- alpha-Al2O3, Mn_Al, charge -1, spin 5/2, about C3 symmetry, nucleus: Al with 6 O at 1.81 to 1.98 Å, 3.63 Å from the atom with the most spin, mean of 3 alike: HSE aluminum-27 nuclear quadrupole coupling eQV_zz/h -4.16 MHz, asymmetry parameter of the electric-field-gradient (EFG) tensor 0.63, net unpaired spin inside the atomic Voronoi polyhedron 0.002 electrons, l = 0 projected spin population in the atom's PAW sphere 0.001 electrons, p-projected spin magnetization within the atom's PAW sphere 0.001 electrons, d-orbital spin population in the atom's PAW sphere 0.001 electrons